{"formula": "orthorhombic SrCuSe2", "sg": "Cmcm, orthorhombic", "xc": "PBEsol", "formation energy [eV atom⁻¹]": -1.0}
{"formula": "trigonal VTi2Si2C5", "sg": "P3m1, trigonal", "case": "(11-20)-plane biaxial strain: +3%", "xc": "r2SCAN", "net spin moment [μ_B/atom]": 0.1}
{"formula": "C11H17NSe3", "sg": "P1", "xc": "LDA", "remark": "doubtful", "hole effective mass (harmonic mean over directions) [mₑ]": 5.486}
{"formula": "tetragonal NpNi2Si2", "sg": "I4/mmm, tetragonal", "xc": "r2SCAN", "remark": "not the ground state", "DOS near EF (about ±0.2 eV) [states/eV per atom]": 0.973, "spin polarisation of the electronic states near the Fermi level [%]": 1.55, "maximum site-projected spin moment [Bohr magnetons]": 3.336}